Within BEEF-vdW on rev-vdW-DF2 geometries, an ordered monolayer of the thiol C11H22S (R-SH → RS* + ½ H2, R = undec-10-enyl) on bare Al(111) (4.84 molecules per nm², 1 per cell) (remark: this kind of calculation missed its lab check; such changes were mostly too negative; a thicker slab binds a little more weakly) is found to have a work-function modification Δϕ due to the coating of -0.56 eV.